Simulation summary

Calculations on ZnHgS₂ [P6₃mc, No. 186] (+2.4% [112̄0] uniaxial strain) with r2SCAN yield a mean transverse strain ε_trans of -0.793 %.